DFT results

Task: estimate the HSE06 on r2SCAN+rVV10 geometries result for layered hexagonal (held flat) AlN with B on 8.33% of the cation sites (clamped to the wurtzite phase's (0001) plane at -2% biaxial strain, one quasi-random Al44B4N48 cell) (remark: this method missed its lab check).
Answer: computed band gap (counting any defect levels) 5.17 eV